We ran DD-PBE0 on HSE06 geometries on tungsten on the silicon site in 4H-carborundum (4H crystal, hexagonal (h) silicon lattice site, Q = -1, electron spin 3/2, roughly C3v defect geometry) and found that its net spin magnetization summed over all C sites is 0.61 electrons, its net spin magnetization summed over all Si sites is 0.80 electrons and its net spin magnetization summed over all W sites is 1.59 electrons.
When carbon on the oxygen site neighboring the oxygen vacancy in m-hafnium(IV) oxide (charge state +1, total spin 1/2, O sites with CN = 4 (avg. O–Hf 2.20 Å) and CN = 3 (avg. 2.08 Å), point group ≈ C1) is calculated with DD-PBE0 on HSE06 geometries (remark: this charge is never the stable one), the net spin magnetization summed over all C sites is 0.69 electrons, the net spin magnetization summed over all Hf sites is 0.11 electrons and the net spin magnetization summed over all O sites is 0.20 electrons.
When carbon on the silicon site neighboring an interstitial copper atom in alpha-quartz silicon(IV) oxide (P3221, No. 154) (q = 0, S = 1/2, approximately C2 symmetry) is calculated with HSE06, the net spin magnetization summed over all C sites is 0.16 electrons, the net spin magnetization summed over all Cu sites is 0.64 electrons, the net spin magnetization summed over all O sites is 0.19 electrons and the net spin magnetization summed over all Si sites is 0.01 electrons.
When carbon on the silicon site neighboring phosphorus on the silicon site in beta-trisilicon tetranitride (q = 0, S = 1/2, approximately C1 symmetry) is calculated with PBEsol on HSE06 geometries, the net spin magnetization summed over all C sites is 0.57 electrons, the net spin magnetization summed over all N sites is 0.25 electrons, the net spin magnetization summed over all P sites is 0.01 electrons and the net spin magnetization summed over all Si sites is 0.17 electrons.
When Pt on Si's site next to interstitial C in diamond cubic Si (Fd-3m) (charge -1, spin 1/2, about Cs symmetry) is calculated with HSE06, the net spin magnetization summed over all C sites is 0.59 electrons, the net spin magnetization summed over all Pt sites is 0.00 electrons and the net spin magnetization summed over all Si sites is 0.41 electrons.